Simulation summary

the reaction Cu(CH3CH(CH2)CH3)* → Cu* + CH3CH(CH2)CH3* on Al-terminated θ-CuAl2(001) | rev-vdW-DF2 (remark: this method puts whole depositions too far uphill; the surface itself rearranges) | ΔE_rxn (species adsorbed separately): -0.07 eV
reaction Al(Me-amd)* → Al* + Me-amd* on Ru(10-15), Me-amd: N,N'-dimethylacetamidinate | rev-vdW-DF2 (remark: this method puts whole depositions too far uphill) | ΔE_rxn (species adsorbed separately): -0.25 eV
clean (110) facet of Mo, reaction HfCp(NMe2)3 → C11H22HfN3* + H* (by C-H scission; HfCp(NMe2)3 = (cyclopentadienyl)tris(dimethylamido)hafnium), surface cell area 1.12 nm² | RPBE//r2SCAN+rVV10 (remark: not checked against measurements) | adsorbed-product state energy with respect to the isolated reactants: -0.16 eV
Si(100)-(2×1), with one H on each dimer atom, reaction Si-H* + hexyne → Si-(hexyne·H)* (hexyne = 3-hexyne), 1.18 nm² cell | r2SCAN+rVV10 (remark: not checked against measurements) | adsorbed-product state energy with respect to the isolated reactants: -2.11 eV
hydroxylated m-ZrO2(-111) with 4.5 × 10¹⁴ bridging OH/cm², reaction O-H* + HfCpCl3 → O-HfCl3* + CpH (HfCpCl3 = trichloro(cyclopentadienyl)hafnium), surface cell area 1.33 nm² | r2SCAN+rVV10 (remark: not checked against measurements) | adsorbed-product state energy with respect to the isolated reactants: -2.23 eV | ΔE_rxn (separated reactants → separated products): -1.74 eV | product desorption energy: 0.49 eV
reaction Rh(cod)(Cp)* → Rh(Cp)* + cod* on Rh(111), cod: 1,5-cyclooctadiene | RPBE//rev-vdW-DF2 (remark: this method puts whole depositions too far uphill) | ΔE_rxn (species adsorbed separately): -0.45 eV
clean TiN(100), reaction [C4H9S]* + MoOF4 → F* + [C4H9S]MoOF3* at a full inhibitor layer of butanethiol (bound by BuSH → C4H9S* + ½ H2; 5.6 per nm²), less one molecule per cell,, surface cell area 1.78 nm² | rev-vdW-DF2//r2SCAN+rVV10 (remark: not checked against measurements; the reference layer relaxed to a lower form) | ΔE_rxn (separated reactants → separated products): 0.32 eV
the reaction SiH2Cl* → SiH2* + Cl* on Cu(111) | optB88-vdW//rev-vdW-DF2 (remark: not checked against measurements) | ΔE_rxn (species adsorbed separately): 0.08 eV